Simulation summary

crystal & space group & case & theory & remark & calculated bandgap [eV] & expt. \\
\hline
Co3Zn2Ge2 & R-3m & - & HSE06 & - & 0.00 & - \\
Ir2Sc4Si (10-11) & R-3m, no. 166 & slab thickness = 15.4 Å & PBEsol & - & 0.00 & - \\
CsSbSr & P4/nmm, no. 129 & - & r2SCAN+D4 & - & 1.79 & - \\
AlMnPt2 & - & slab cut parallel to the (110) plane, approximately 12 Å thick & PBEsol+DMFT & not the ground state & 0.00 & - \\
Tm (thulium) & - & slab cut parallel to the (001) plane, roughly 8 Å in thickness, outermost Tm sites occupied by Zr & HSE03 & - & 0.00 & - \\
La3In2Ga2 & C2/m & - & BLYP & - & 0.00 & - \\
NSc2Sn & - & slab cut parallel to the (11-20) plane, ~10 Å thick, indexed on the ordered crystal's axes & HSEsol & - & 0.00 & - \\
Ni3O6Tl & C2/m, no. 12 & - & PBEsol & - & 0.00 & - \\
As12Cd3GeSn5Zn3 & P1, no. 1 & - & CAM-B3LYP & - & 2.60 & - \\
Hf8OsRu3Ti4 & I4/mmm, no. 139 & - & BEEF-vdW & - & 0.00 & - \\
AuIr2Si2 (101) & I4/mmm, no. 139 & slab thickness = 6.9 Å & HSE06 & - & 0.00 & - \\
AlN2SiTi4 & P-6m2, no. 187 & - & r2SCAN & - & 0.00 & - \\
CaIn4Pd & Cmcm, no. 63 & - & HSE06 & - & 0.00 & - \\
HfNb2IrO8 & Cmmm & (010) surface, 10.2 Å film & r2SCAN & doubtful: the run may have ended in a false, metastable or unconverged electronic or spin state & 0.00 & - \\
RbSb (100) & P2_12_12_1, no. 19 & slab thickness = 10.8 Å & r2SCAN+rVV10 & - & 0.16 & bulk RbSb (P212121): band gap = 0.88 eV \\
Al2Au8Mg (001) & C2/m, no. 12 & slab thickness = 12.4 Å & HSE06 & - & 0.00 & - \\